First-principles data

optB88-vdW//rev-vdW-DF2 run on the reaction Zn(C2H5)* + RhCl(CO)2* → Zn(C2H5)Cl* + Rh(CO)2* on Rh(111) (remark: the same calculation in rev-vdW-DF2 missed its lab check; no saddle was found on the path; a reactant or product has no intact minimum) finished: peak energy of the proposed reaction pathway with respect to the separately adsorbed reactants = 0.16 eV